Calculated properties

ωB97M-V//r²SCAN+rVV10 run on SiO2(101) (α-cristobalite) with a surface hydroxyl density of 4.9 nm⁻² in the form of single silanols, etch step (*O)3SiF + HF(g) → (*O)2SiF2 + *OH (HF breaking the Si-O back bond), 1.63 nm² cell (remark: r2SCAN+rVV10 missed its lab check on barriers) finished: activation barrier (from the adsorbed state) = 1.60 eV, transition-state energy (relative to the separated reactants) = 0.99 eV, reverse barrier = 0.87 eV
r²SCAN+rVV10 run on hydrogen-terminated silicon (110) surface with one H atom on each topmost Si, reaction Si-H* + MoO2Cl2 → Si-Cl* + MoHO2Cl, 1.25 nm² cell (remark: this method missed its lab check on barriers) finished: activation barrier (from the adsorbed state) = 1.34 eV, transition-state energy (relative to the separated reactants) = 0.99 eV
r²SCAN+rVV10 run on otherwise pristine Si(001)-2×1 surface except for one Ge atom located just underneath the site, reaction SiH2* → SiH* + H* (decomposition of an adsorbed fragment; the group's H moves to a surface Si atom that is bonded to its site) bridging neighbouring atoms of two dimers in one row (Si and Si), 2.36 nm² cell (remark: this method missed its lab check on barriers; a state with two lone dangling bonds may have a lower, spin-polarized form) finished: activation barrier = 1.01 eV, reverse barrier = 0.72 eV
HSE06-D3(BJ)//r²SCAN+rVV10 run on amorphous Si3N4 slab bearing 4.3 NH2 and 4.3 NH per square nanometer of surface, etch step (*N)3Si(NH2) + HF(g) + NH3(g) → (*N)3SiF + NH3(g) + NH3(g) (HF replacing NH2, with NH3 as the proton's relay), at the Si that starts bonded to N at 1.72, N at 1.75, N at 1.77 and N at 1.77 Å, whose 1.72 Å bond breaks, 1.16 nm² cell (remark: r2SCAN+rVV10 missed its lab check on barriers; a lower adsorbed state, with the proton already passed, may exist; a proton is already shared or passed in the adsorbed state; its edge-sharing tetrahedra may be unusually reactive; one patch of a glass that a learned potential made; one site of one small amorphous model; the surface is metastable, as it has a lower form) finished: activation barrier (from the adsorbed state) = 1.41 eV